First-principles data

rhombohedral Au2AgAl [R-3m, rhombohedral] by GGA-PBEsol → lattice constant a 2.993 Å, lattice constant c 25.75 Å, density 13.19 g/cm³, mean distance to the nearest neighbour 2.692 Å
tetragonal VGeP [P4/nmm, tetragonal] by r²SCAN → density 6.035 g/cm³, mean distance to the nearest neighbour 2.436 Å, lattice constant a 3.395 Å, lattice constant c 7.379 Å, mean distance from the V site to its 9 nearest neighbours 2.582 Å
hexagonal NbIrIn [P-62m, hexagonal] by MS2 → density of states within about 0.2 eV of the Fermi level 0.406 states/eV per atom
tetragonal PdNiSn4 [P4/mmm, tetragonal] by GGA-PBEsol → bulk modulus 93 GPa
hexagonal HfTe [P-6m2, hexagonal] by WC → density of states within about 0.2 eV of the Fermi level 0.132 states/eV per atom
cubic Nb6NiPt [Pm-3, cubic] by PET-OMat-S (machine-learned potential) → longitudinal speed of sound in a polycrystal 5.451 km/s, transverse speed of sound in a polycrystal 2.867 km/s, elastic Debye temperature 370.6 K
tetragonal SrScSb [I4/mmm, tetragonal] by SG4 → lowest optical phonon at the zone centre (negative if imaginary) 74.31 cm⁻¹
CsSrAlI6 [P312] by GGA-PBEsol → energy of formation -1.4 eV per atom
monoclinic Zn2HgAsI3 [Pm, monoclinic], (010) plane strained biaxially by +0.8% by HSE (remark: without LO-TO splitting) → top optical phonon 252 cm⁻¹
tetragonal CdPb4Te5 [I4/mmm, tetragonal] by r²SCAN → energy of formation -0.5 eV per atom
tetragonal WNbGeSi3 [P4/mmm, tetragonal] by vdW-DF-cx → volume 14 Å³ per atom
tetragonal La2Ru2GeSi [P4mm, tetragonal] by PET-OMAD-S (machine-learned potential) → energy of formation -0.8 eV per atom